First-principles data

Task: estimate the r2SCAN+rVV10 result for monoclinic ZrS3 in #11.
Answer: volume 20.9 Å³/atom

Task: estimate the DFT (r2SCAN) result for cubic ordered Mg0.5Cd0.5Ag in #225.
Answer: net moment 0.00 μB/atom

Q: What does DFT (r2SCAN) give for trigonal Ba3Ga3NbSi2O14 in #150?
A: The net moment is 0.00 μB/atom.

Q: What does r2SCAN+DMFT at 600 K with a fixed double counting, paramagnetic, with an assumed rate for phonons give for rhombohedral Mn3FeSi4 in #146 (double counting: fixed, bands: r2scan, kelvin: 600)?
A: The paramagnet's resistivity at 600 K by DMFT is 186 μΩ cm.